Simulation summary

According to r2SCAN, interstitial Mo in silicon carbodiimide nitride (space group Aea2) has a closest molybdenum–carbon distance, charge state -3 of 2.10 Å and a closest molybdenum–carbon distance, charge state -4 of 2.05 Å.